DFT results

| Compound | Theory | Near-Fermi-level density of states (DOS, window half-width ≈ 0.2 eV) [states/eV per atom] | avg. Fermi velocity v$_F$ [10⁵ m/s] | Direction-averaged ω$_p$ [eV] | Bulk resistivity × MFP, directional mean [10⁻¹⁶ Ω m²] |
|---|---|---|---|---|---|
| CsCl-type TaMo | optB88-vdW | 0.599 | 7.954 | 7.999 | 6.767 |